Within r2SCAN+rVV10, Fe4SnSe3S2 (C2/c) is found to have a largest atomic moment of 3.11 μB, a magnetisation of 0.00 T and a lead of parallel spins over the best other order of -224 meV per magnetic atom.

Within r2SCAN meta-GGA, V<sub>5</sub>Ru<sub>2</sub>Pt<sub>3</sub> (Cmmm, No. 65) is found to have a largest atomic moment of 1.18 μB, a magnetisation of 0.00 T, a size of the spin polarisation at Fermi level of 0.00 % and a lead of parallel spins over the best other order of -47 meV per magnetic atom.

Within r2SCAN meta-GGA, the Mn<sub>3</sub>Ni<sub>24</sub>Si<sub>5</sub> (1 1 0) surface (Pm-3m, No. 221) is found to have a surface energy of 2.4 J/m².

The (113) surface of MgNi6Ga (P4/mmm) was studied in DFT (PBEsol), where its surface energy equals 2.0 J/m².

Mn<sub>4</sub>ZnGa<sub>3</sub> (C2, No. 5) was studied in r2SCAN meta-GGA, where its shear modulus equals 40 GPa and its Young's modulus equals 101 GPa.

Cr3O8 (C2/m) was studied in r2SCAN+U+rVV10, where its shear modulus equals 25 GPa and its Young's modulus equals 60 GPa.

ZnSc<sub>2</sub>S<sub>4</sub> (Fd-3m, No. 227) was studied in r2SCAN, Reuss's bound at 300 K, where its Reuss bulk modulus at 300 K by r2SCAN equals 79.5 GPa.

Within r2SCAN meta-GGA, the CaYMnC<sub>2</sub> (0 1 1) surface (Pnma, No. 62) is found to have a work function of 2.1 eV.